Simulation summary

Crystal, Space group, Method, Result
CaIrSn, Pnma, r2SCAN, "resistivity × MFP, worst axis 24.3 ×10⁻¹⁶ Ω m²"
SrLaY2Co, P4/mmm, r2SCAN, "resistivity × MFP, worst axis 37.7 ×10⁻¹⁶ Ω m²"
MgAg6, R-3m, r2SCAN, "resistivity × MFP, worst axis 10.0 ×10⁻¹⁶ Ω m²"
Ce3Ni2Sn7, Cmmm, r2SCAN, "resistivity × MFP, worst axis 60.2 ×10⁻¹⁶ Ω m²; spin polarization of the current -17 %"